Calculated properties

Compound  Symmetry  Functional  E_form [eV per atom]
rhombohedral Pt2IrSe4  #166  optB86b-vdW  -0.26